First-principles data

At the BEEF-vdW level, cubic Laves phase LaAl2 shows a formation energy from the elements of -0.5 eV per atom. In the lab, it shows a formation enthalpy of -36 kcal/mol (298 K).